Simulation summary

compound & space group & case & functional & remark & workfunction [eV] \\
\hline
AlNi₈(001) & I4/mmm, #139 & 3.5 Å thick layer & HSE06 hybrid DFT & doubtful: the cells may be in different spin or electronic states, so their differences needn't come from the stated change & 4.28 \\
IrTa(110) & P4/mmm, #123 & 8.1 Å thick layer & r2SCAN+SOC & - & 4.69 \\
Ir₂Sc₄Si & - & (0001)-oriented slab, slab thickness of about 15 Å, indexed in the ordered cell, Sc atoms nearest the surface replaced with Y & HSE06 hybrid DFT & - & 2.28 \\
FeWBaP₂(100) & I-4m2, #119 & 3.8 Å thick layer & DFT (PBEsol) & - & 4.19 \\
Ti4C2O & C2/m & (001) surface, 4.6 Å film & r2SCAN meta-GGA & - & 4.69 \\
NiTeS & - & neutral vacant Ni site in a sheet, simulation box of 36 atoms & GAM & doubtful & 4.23 \\
NbS2 & R3m & sheet, 1 layer & DFT (PBEsol) & - & 5.35 \\
Pd3Cu & P63/mmc & (0001) surface, 11.1 Å film & DFT-LDA & - & 5.52 \\
InZrSb₂(010) & Amm2, #38 & 4.0 Å thick layer & SCAN+rVV10 & - & 4.79 \\
ScCaSe₂ & - & (100)-oriented slab, t_film ≈ 8 Å, surface ∥ parent {110}_cubic, outermost Ca → Sr & r2SCAN meta-GGA & - & 2.51 \\
ZnNiY₂ & - & (110)-oriented slab, approx. thickness 10 Å, Lu instead of the outermost Y & HSE12 & - & 3.37 \\
SnAuBa(100) & Imm2, #44 & 7.4 Å thick layer & HSE06 hybrid DFT & doubtful: this k-mesh is coarse for a metal & 3.02 \\
CuAgCo₂(100) & I4/mmm, #139 & 8.9 Å thick layer & r2SCAN meta-GGA & - & 4.30 \\
PrAgSb2 & P4/nmm & (100) surface, 4.3 Å film & MS-PBEl & - & 3.98 \\
ZnTiZr₄(101) & P4/mmm, #123 & 6.0 Å thick layer & DFT (PBEsol) & - & 3.58 \\
Cr₃N₂ & - & (0001)-oriented slab, approx. thickness 7 Å, C instead of the outermost N & HSE03 & - & 6.13 \\
Ga₄Sc₃Ge₂(10-10) & P-62m, #189 & 5.9 Å thick layer & HSE12 & - & 3.48 \\
InPd₂Pu₂(101) & P4/mbm, #127 & 6.9 Å thick layer & DFT (PBEsol) & not the ground state & 3.28 \\
Sn₃Mg₆Sr₂(10-10) & P-62m, #189 & 7.5 Å thick layer & r2SCAN+rVV10 & - & 3.51 \\
SnRh₂Y(100) & I4/mmm, #139 & 11.1 Å thick layer & DFT (PBEsol) & - & 3.69 \\
BiAs₃(0001) & R-3m, #166 & 11.0 Å thick layer & r2SCAN meta-GGA & doubtful & 4.29 \\
CuPt₂ & - & (0001)-oriented slab, approx. thickness 13 Å, Pd instead of the outermost Pt & r2SCAN meta-GGA & - & 5.20 \\
MgPd5Zn2 & I4/mmm & (100) surface, 6.1 Å film & vdW-DF-C09 & - & 4.56 \\
AlZnPdTi(110) & F-43m, #216 & 10.9 Å thick layer & r2SCAN meta-GGA & - & 4.49 \\